Calculated properties

crystal & system & method & remark & shortest Ir–O bond length [Å] & d$_{max}$(Ir–O) [Å] & min. Ir-N bond length (to surface) [Å] & longest Ir–N(surf) bond length [Å] & vertical offset Δz from the highest non-H atom of the pre-adsorption surface [Å] \\
\hline
NH$_{2}$/NH-terminated β-Si$_{3}$N$_{4}$(0001) with 6.0 NH$_{2}$ nm⁻² and 6.0 NH nm⁻² & Ir atom (in C10H14IrO4; bonded to 4 O, and to 2 N of the surface) of the adsorbed product of the step N-H* + Ir(acac)3 → N-Ir(acac)2* + Hacac, coverage 0.67 per nm² & r2SCAN+rVV10 & the product may have lower forms & 2.01 & 2.06 & 2.08 & 2.19 & 1.6 \\